Computed values

Ba3Ca2Si2N6 (C2/c) was studied in r2SCAN, where its maximum phonon wavenumber equals 868 cm⁻¹, its highest Γ-point LO phonon wavenumber equals 868 cm⁻¹, its first moment of the normalized phonon density of states equals 347 cm⁻¹, its Debye temperature θD from the average phonon frequency equals 666 K, its widest gap in the phonon density of states equals 69 cm⁻¹ and its vibrational energy at 0 K equals 64.6 meV per atom.